r2SCAN+rVV10 gives PuHCl (R-3m) a net magnetic moment μ of 0.0 μ_B/atom.

r2SCAN+rVV10 predicts that tetragonal Br$_{5}$IRb$_{2}$Tc (#107) has a net magnetic moment μ of 0.0 μ_B/atom.

r2SCAN+U predicts that monoclinic CoP$_{4}$O$_{11}$ (cobalt ultraphosphate) (#14) has a net magnetic moment μ of 0.2 μ_B/atom.

r²SCAN gives tetragonal Al$_{2}$MnTi (#123) a net magnetic moment μ of 0.8 μ_B/atom.

r²SCAN gives monoclinic Al$_{2}$La$_{3}$Si$_{2}$ (#12) a net magnetic moment μ of 0.0 μ_B/atom.

r2SCAN+U predicts that monoclinic FeLa$_{2}$O$_{6}$Pd (#12) has a net magnetic moment μ of 0.4 μ_B/atom.

r2SCAN+U+rVV10 predicts that trigonal CrF$_{6}$H$_{8}$N$_{2}$ (#164) has a net magnetic moment μ of 0.1 μ_B/atom.

r²SCAN gives Y3AlTiS7 (P63) a net magnetic moment μ of 0.0 μ_B/atom.

r²SCAN gives tetragonal CuO$_{6}$PoRa$_{2}$ (#139) a net magnetic moment μ of 0.0 μ_B/atom.

r2SCAN+U gives triclinic Li$_{6}$MnO$_{24}$P$_{6}$V$_{3}$ (#1) a net magnetic moment μ of 0.2 μ_B/atom.

r2SCAN+U+rVV10 predicts that monoclinic CuH$_{12}$I$_{4}$N$_{4}$ (#12) has a net magnetic moment μ of 0.0 μ_B/atom.

r²SCAN gives orthorhombic Mn$_{5}$RuTi$_{6}$ (#71) a net magnetic moment μ of 0.4 μ_B/atom.